Simulation summary

- Ca4HfO12Sn3 [P-1, triclinic]: SevenNet-l3i5+D3(BJ) (machine-learned potential) bulk modulus 158 GPa
- TaNb2P3 [Cc]: PET-OMAD-S (machine-learned potential) formation energy -1.1 eV/atom
- GeSbZr [P4/nmm, tetragonal]: PW91 density of states within about 0.4 eV of the Fermi level 0.357 states/eV per atom
- MoSeTe [P21/m, monoclinic], free-standing 2D crystal, 2 layers thick: PBE+D3(BJ) cleavage energy 0.6 J/m2
- CoTe [P63/mmc, hexagonal], (11-20) facet, film 3.9 angstroms in thickness: DFT-PBEsol density of states within about 0.4 eV of the Fermi level 0.897 states/eV per atom
- As3In6P2Sb [P31m, trigonal], (10-10) facet, film 6.4 angstroms in thickness: DFT-PBEsol surface energy 0.6 J/m2
- MgScGaSnN4 [Pm], Si substituting for N (next to 1 Ga, 2 Mg and 1 Sn), under +3.6% of biaxial strain in the (100) plane (on the ordered crystal's own axes), 1 in 16: DFT-PBEsol substitution energy 4.1 eV
- BiSbSe2Te, P atom occupying a Te lattice site (P_Te) in a sheet, sublattice concentration 1/7: DFT-HSE06 (remark: doubtful) ionization potential 5.9 eV
- dreyerite (BiO4V), (110) facet, film 10.3 angstroms in thickness: DFT-r2SCAN surface energy 0.6 J/m2
- Co2PdPt [Pmmm, orthorhombic], (110) facet, film 6.5 angstroms in thickness: WC magnetic moment 1.2 μB/atom
- Ge7Si5 [P3m1, trigonal]: DFT-r2SCAN calculated widest gap near the Fermi level 0.486 eV, calculated gap between filled and empty levels 0.486 eV
- BaLi4N2 [I41/amd, tetragonal]: DFT-PBEsol (remark: without LO-TO splitting) highest zone-center phonon 685 cm-1